| compound | system | theory | remark | result |
|---|---|---|---|---|
| a-Ga-Zn-O (cation ratio Ga:Zn = 2:1) | O atom (neighbours Ga at 1.87 Å (which has 4 O), Ga at 1.94 Å (4 O), Zn at 2.06 Å (3 O), Zn at 2.07 Å (5 O); 3.0 Å from the defect) at an O vacancy (charge 0; the missing O was bonded to 2 Ga and 1 Zn; nearest metals Zn at 1.3 Å, Ga at 1.6 Å, Ga at 2.8 Å, Ga at 3.2 Å and Ga at 3.5 Å), 1 eV broadening, energy scale calibrated to ZnO's measured peak | r2SCAN with a full core hole | such values missed their lab check; a learned potential made the glass; includes a lasting rearrangement of the glass | photon energy at which the O K-edge absorption cross section first reaches 0.25 Mb 532.83 eV; O K-edge XAS intensity-weighted average energy (IWAE, 528–548 eV) 538.92 eV; photon energy of the 1st of 3 absorption maxima at the oxygen K edge 535.3 eV; position of the 2nd of 3 oxygen K-edge absorption peaks 538.0 eV; energy of the 3rd of 3 absorption maxima at the oxygen K edge 541.2 eV |
| clean (101̄0) face of beta-Si₃N₄ | etch step CH2F2(g) → CH2F (on 1 N) + F (on 1 Si), with the surface's N-Si parted (CH2F2 breaking its C-F bond), 1.32 nm² cell | HSE06-D3(BJ)//r2SCAN+rVV10 | not checked against measurements | activation energy barrier with the start of the path taken as zero 0.08 eV; ΔE‡ measured from the separated reactants -0.77 eV; reverse activation barrier 4.06 eV |
| SiH2I2 adsorbed on fluorinated bixbyite In2O3(111), with 3.4 bridging F per nm² | coverage 0.56 per nm², intact | r2SCAN+rVV10 | partly dissociated, with a bond stretched by over 18%; at best metastable, as a reacted form is lower in r2SCAN+rVV10; a bond of the surface opens | net atoms-in-molecules (Bader) charge on the adsorbate 0.42 e; vacuum level shift upon adsorption -0.22 eV |
| the reaction MoO2Br2* + Si* → MoO2Br* + SiBr* on Si-terminated Mo3Si(110) precovered with 8.9 Si per nm² | 1.35 nm² cell | harmonic transition-state theory on r2SCAN+rVV10//rev-vdW-DF2 | the same calculation in rev-vdW-DF2 missed its lab check on clean surfaces' barriers; the surface itself rearranges; only an estimate, as no saddle converged; may be too fast, as any rise to the separated fragments isn't counted | log10 of the forward reaction rate per site in s⁻¹ at unit coverages and 200 °C 8.3; log10 of the forward reaction rate per site in s⁻¹ at unit coverages and 300 °C 9.1; log10 of the forward reaction rate per site in s⁻¹ at unit coverages and 400 °C 9.6 |